## Cd6S2Se3Te in P3m1
mBEEF results
calculated band gap E_g: 0.5 eV

## AuBa2Pt in Amm2, at p = 1.5 GPa
HSE06 hybrid DFT results
calculated band gap E_g: 0.0 eV

## Cr3V in Immm
BEEF-vdW results
calculated band gap E_g: 0.0 eV

## beta-SeO2 in Pmc21
DFT-LDA results
calculated band gap E_g: 3.6 eV

## 9R perovskite BaO3Si, -3% [1-100] uniaxial strain
AM05 results
calculated band gap E_g: 3.7 eV

## ordered Sn0.75Ge0.25C in Amm2
SOGGA11 results
calculated band gap E_g: 1.3 eV

## ordered Mg0.5Zn0.5S in I4_1/amd
DD-r2SCANH results
calculated band gap E_g: 2.3 eV

## AsO8PTl6 in P3
DFT-LDA results
calculated band gap E_g: 2.3 eV